Simulation summary

- MgZn2HgSe4 (Pmm2), -0.5% biaxial strain in the (001) plane: DFT (PBE) d_max from Mg to its first coordination shell 2.585 Å, strain along the (001) plane normal 0.611 %
- ordered Mg0.5Zn0.5F2 (Cmmm), -0.8% uniaxial strain along [010]: DFT-LDA d_max from Mg to its first coordination shell 1.979 Å, mean ε_trans 0.167 %
- MgGeO2 (C2/m), at 10 GPa: rev-vdW-DF2 d_max from Mg to its first coordination shell 2.123 Å, volume change -10.69 %
- MgCd2SeTe2 (Cm), +3% uniaxial strain along [010]: DFT (PBEsol) d_max from Mg to its first coordination shell 2.796 Å, mean ε_trans -1.077 %
- MgZn3O4 (Amm2), -3.6% biaxial strain in the (010) plane: DFT (PBEsol) d_max from Mg to its first coordination shell 1.972 Å, strain along the (010) plane normal 3.972 %
- orthorhombic MgSiN2, +2% uniaxial strain along [100]: DFT (PBE) d_max from Mg to its first coordination shell 2.140 Å, mean ε_trans -0.500 %
- MgZnSSe (Pmm2), +1% uniaxial strain along [001]: DFT (PBE) d_max from Mg to its first coordination shell 2.567 Å, mean ε_trans -0.377 %
- MgSnO2 (P2_1/m), -1% uniaxial strain along [010]: DFT (PBEsol) d_max from Mg to its first coordination shell 2.025 Å, mean ε_trans 0.200 %
- MgAgN (Pnma), -0.8% uniaxial strain along [100]: DFT (PBEsol) d_max from Mg to its first coordination shell 2.238 Å, mean ε_trans 0.330 %
- MgTiGeO5 (Amm2): DFT (PBEsol) d_max from Mg to its first coordination shell 2.262 Å
- MgZrTa2O8 (Cm), +2% biaxial strain in the (001) plane: DFT (PBE) d_max from Mg to its first coordination shell 2.224 Å, strain along the (001) plane normal -1.068 %
- Mg3Zn3W2N8 (Pm), +1.5% biaxial strain in the (001) plane: DFT (PBEsol) d_max from Mg to its first coordination shell 2.134 Å, strain along the (001) plane normal -1.315 %